When C14H18Ag2Cl4N2 [C2/m] (-1.5% biaxial strain in the (001) plane) is calculated with HISS (remark: doubtful), the harmonic mean of the directional hole effective masses is 2.555 m_e.
We ran TASK on MgY2SiN4 [I-42m] and found that its harmonic mean of the directional hole effective masses is 1.594 m_e.
When Ca2LaNbO6 [P21/c] (-1% uniaxial strain along [001]) is calculated with GGA-PBEsol, the harmonic mean of the directional hole effective masses is 3.112 m_e, the total energy per atom referenced to zero strain is 0.608 meV atom⁻¹ and the tension-positive uniaxial stress is -1.292 GPa.
When HfZrO4 [Cmmm] is calculated with r²SCAN, the harmonic mean of the directional hole effective masses is 1.935 m_e.
When Rb2KNF6 [Fm-3m] is calculated with r²SCAN, the harmonic mean of the directional hole effective masses is 2.090 m_e.
When Cd6S5Se [R3m] is calculated with GGA-PBEsol, the harmonic mean of the directional hole effective masses is 0.320 m_e.
We ran rev-vdW-DF2 on WSBr2I2 [P1] and found that its harmonic mean of the directional hole effective masses is 2.565 m_e.
We ran vdW-DF-cx on K4OBr2 [I4/mmm] (remark: doubtful) and found that its harmonic mean of the directional hole effective masses is 1.521 m_e.
We ran r²SCAN on Ca4HgSe5 [R-3m] and found that its harmonic mean of the directional hole effective masses is 0.496 m_e.
We ran r²SCAN on SrCa3SiGe [P1] and found that its harmonic mean of the directional hole effective masses is 0.469 m_e and its total-energy difference E − E(ordered Pm) is -0.225 meV atom⁻¹.
We ran GGA-PBEsol on LaCrO3 [R-3c] (+1.5% biaxial strain in the (10-10) plane) (remark: doubtful) and found that its harmonic mean of the directional hole effective masses is 5.508 m_e.
We ran GGA-PBEsol on CsGeTaS5 [P-1] (at 3 GPa) and found that its harmonic mean of the directional hole effective masses is 0.461 m_e.